Crystal	System	Theory	Remark	Binding energy of the Ti 2p3/2 photoemission line (zero at the Fermi level, calibrated using one measured line) [eV]
clean (100)-oriented TiN surface	surface Ti atom (bonded to 5 N, and to Cl of the adsorbate; level with the adsorbate-free surface's top heavy atom) beside the adsorbed product of the step SiMe3Cl → SiMe3* + Cl*, coverage 0.86 per nm²	r2SCAN ΔSCF on r2SCAN+rVV10 geometries	its lab check passed, but had no case like this; its calibration, in a metal, may not carry over; the product may have lower forms	455.15
bare, unpassivated (001) surface of the C54 polymorph of TiSi2	surface Ti atom (bonded to 8 Si, and to Cl of the adsorbate; level with the adsorbate-free surface's top heavy atom; one of 2 alike) beside intact adsorbed SiCl4, coverage 0.64 per nm²	PBEsol ΔSCF on r2SCAN+rVV10 geometries	its lab check passed, but had no case like this; the thin slab distorts; the surface is metastable, as it has a lower form; its calibration, in a metal, may not carry over; at best metastable, as a reacted form is lower	453.79